Computed values

We ran r²SCAN+rVV10 on LaCrTe3 (Pnma) and found that its elastic constant C11 is 85.3 GPa, its elastic constant C12 is 42.0 GPa, its elastic constant C13 is 47.2 GPa, its elastic constant C22 is 107 GPa, its elastic constant C23 is 37.1 GPa and its elastic constant C33 is 103 GPa.

When Heusler Co2NbSn is calculated with DFT-r2SCAN, the elastic constant C11 is 267 GPa, the elastic constant C12 is 147 GPa and the elastic constant C44 is 109 GPa.

When Ba2Zn2B6O13 (P-1) is calculated with DFT-r2SCAN, the elastic constant C24 is -15.8 GPa, the elastic constant C25 is 3.7 GPa, the elastic constant C26 is 8.1 GPa, the elastic constant C34 is 2.8 GPa, the elastic constant C35 is 15.9 GPa and the elastic constant C36 is 0.4 GPa.

When Mo2(PO4)3 (P-1) is calculated with r²SCAN+U, the elastic constant C45 is -8.6 GPa, the elastic constant C46 is 6.7 GPa and the elastic constant C56 is -15.1 GPa.

When LaAsS3 (Pna2_1) is calculated with DFT-r2SCAN, the elastic constant C11 is 79.9 GPa, the elastic constant C12 is 35.8 GPa, the elastic constant C13 is 36.9 GPa, the elastic constant C22 is 54.8 GPa, the elastic constant C23 is 34.5 GPa and the elastic constant C33 is 81.8 GPa.

We ran DFT-r2SCAN on La2Rh4PtSb3 (P-4m2) and found that its elastic constant C11 is 145 GPa, its elastic constant C12 is 95.6 GPa, its elastic constant C13 is 133 GPa, its elastic constant C33 is 133 GPa, its elastic constant C44 is 30.6 GPa and its elastic constant C66 is 41.7 GPa.

When TiPt7Ge2 (I4/mmm) is calculated with DFT-r2SCAN, the elastic constant C11 is 302 GPa, the elastic constant C12 is 188 GPa, the elastic constant C13 is 180 GPa, the elastic constant C33 is 248 GPa, the elastic constant C44 is 79.1 GPa and the elastic constant C66 is 126 GPa.

We ran DFT-r2SCAN on Zr4CSe5 (C2/m) and found that its elastic constant C46 is -5.4 GPa.

We ran r²SCAN+U on MnTaO3F (P-1) and found that its elastic constant C44 is 27.5 GPa, its elastic constant C55 is 32.0 GPa, its elastic constant C66 is 42.3 GPa, its elastic constant C14 is 7.9 GPa, its elastic constant C15 is 0.0 GPa and its elastic constant C16 is -0.3 GPa.

We ran DFT-r2SCAN on SrCa2MgNi (P4/mmm) and found that its elastic constant C11 is 54.0 GPa, its elastic constant C12 is 13.6 GPa, its elastic constant C13 is 14.4 GPa, its elastic constant C33 is 55.8 GPa, its elastic constant C44 is 15.5 GPa and its elastic constant C66 is 13.9 GPa.

When SrCaNiZn (R3m) is calculated with r²SCAN+rVV10, the elastic constant C11 is 62.4 GPa, the elastic constant C12 is 32.2 GPa, the elastic constant C13 is 14.1 GPa, the elastic constant C33 is 36.6 GPa, the elastic constant C44 is 7.9 GPa and the elastic constant C14 is 2.8 GPa.

When Ag4InGa (C2/m) is calculated with DFT-r2SCAN (remark: elastically unstable), the elastic constant C46 is 22.9 GPa.